Simulation summary

GGA-PBEsol gives a (11-20) slab of hexagonal close-packed Ni (7.3 Å film) a vacuum work function of 4.6 eV. In experiments on Ni (fcc, Fm-3m), the work function is 5.15 eV. GGA-PBEsol predicts that a (100) slab of Pd<sub>4</sub>Ni<sub>5</sub> (I4/mmm) (7.8 Å film) has a vacuum work function of 4.7 eV. HSE predicts that a (010) slab of Mg<sub>2</sub>FeGa<sub>3</sub> (Cmcm) (8.5 Å film) has a vacuum work function of 3.8 eV. r2SCAN+SOC predicts that a (11-20) slab of Ba<sub>2</sub>Pt<sub>2</sub>Al (R-3m) (8.7 Å film) has a vacuum work function of 2.4 eV. HSE predicts that a (110) slab of V<sub>2</sub>MoCr (Fm-3m) (12.6 Å film) has a vacuum work function of 4.8 eV. r²SCAN gives the (11-20) surface of Au2Cu2Sn3Bi (P3m1) (4.3 Å film) a vacuum work function of 4.5 eV. GGA-PBEsol predicts that the (11-20) surface of Sn3P4 (R-3m) (4.1 Å film) has a vacuum work function of 4.6 eV. HSE predicts that a (100) slab of Sc<sub>4</sub>CNO<sub>2</sub> (I4/mmm) (9.0 Å film) has a vacuum work function of 2.1 eV. GGA-PBEsol predicts that the (11-20) surface of RbMoTeO6 (P312) (8.0 Å film) has a vacuum work function of 7.1 eV. HSE predicts that a thin film exposing the (100) face of Ti<sub>2</sub>Al<sub>3</sub> (about 8 Å thick ({110} on the underlying cubic axes), with Mg for the outermost Al) has a vacuum work function of 3.4 eV. GGA-PBEsol predicts that a thin film exposing the (010) face of Sr<sub>5</sub>Si<sub>4</sub> (about 7 Å thick, with Ca for the outermost Sr) has a vacuum work function of 3.3 eV. GGA-PBEsol gives a (10-11) slab of Sr<sub>4</sub>In<sub>2</sub>Ga (R-3m) (14.3 Å film) a vacuum work function of 2.9 eV. HSE predicts that a (11-20) slab of CuTiGe (P6<sub>3</sub>mc) (6.1 Å film) has a vacuum work function of 4.4 eV. MS0 predicts that a (11-20) slab of KZrTe<sub>2</sub> (R3m) (8.1 Å film) has a vacuum work function of 3.3 eV. r²SCAN predicts that the (001) surface of TiGe (Cmcm) (9.2 Å film) has a vacuum work function of 4.0 eV. TASK predicts that the (101) surface of Co2ZnAl3 (P4/mmm) (5.5 Å film) (remark: doubtful) has a vacuum work function of 3.9 eV. HSE gives the (110) surface of RuCo2GeSi2 (P4mm) (6.1 Å film) (remark: doubtful) a vacuum work function of 4.7 eV. r²SCAN predicts that the (11-20) surface of Zr2Se (P63/mmc) (5.2 Å film) has a vacuum work function of 3.6 eV. HISS predicts that a (001) slab of Ta<sub>2</sub>Nb<sub>2</sub>Ru (I4/mmm) (16.3 Å film) has a vacuum work function of 4.2 eV. LDA gives a thin film exposing the (11-20) face of Ru<sub>2</sub>Co<sub>2</sub>NiAl<sub>5</sub> (about 8 Å thick (on the ordered crystal's own axes), with Ga for the outermost Al) a vacuum work function of 5.1 eV. v2-sregTM gives a (001) film of ZrNb2Mo2 (about 9 Å thick (on the ordered crystal's own axes)) a vacuum work function of 4.6 eV. GGA-PBEsol predicts that the (010) surface of In4GaTe5 (Immm) (12.3 Å film) has a vacuum work function of 4.4 eV. r2SCAN+SOC gives a (010) slab of Ta<sub>3</sub>W<sub>2</sub>Mo (Cmmm) (6.8 Å film) a vacuum work function of 4.8 eV. r²SCAN gives the (110) surface of BaSrPt (F-43m) (21.0 Å film) a vacuum work function of 2.4 eV.